Q: What does ωB97X-D3(BJ) give for gaseous InMe(SH)⁺ (singlet, cation of: methyl(sulfanyl)indium)?
A: The stockholder (Hirshfeld) charge on In is 0.90 e, the Hirshfeld (stockholder) charge of the coordinated methyl group is 0.06 e and the Hirshfeld charge of the sulfanyl group is 0.04 e.

Task: estimate the ωB97X-D3(BJ) result for gaseous InEtCl⁺ (singlet, cation of: chloro(ethyl)indium).
Answer: stockholder (Hirshfeld) charge on In 0.93 e, ethyl ligand charge (Hirshfeld) 0.16 e and stockholder (Hirshfeld) charge on Cl -0.09 e

Task: estimate the ωB97X-D3(BJ) result for gaseous InMe(NH3)⁺ (doublet, cation of: ammine(methyl)indium).
Answer: stockholder (Hirshfeld) charge on In 0.67 e, Hirshfeld (stockholder) charge of the coordinated methyl group 0.02 e, partial charge carried by the NH₃ ligand in the Hirshfeld scheme 0.31 e, spin population (Hirshfeld) of the indium atom 0.60, Hirshfeld spin population on the methyl ligand 0.35 and Hirshfeld spin on the ammonia ligand 0.05

Task: estimate the ωB97X-D3(BJ) result for gaseous In(allyl)3 (name: tris(allyl)indium).
Answer: stockholder (Hirshfeld) charge on In 0.56 e and Hirshfeld charge on each allyl ligand -0.19 e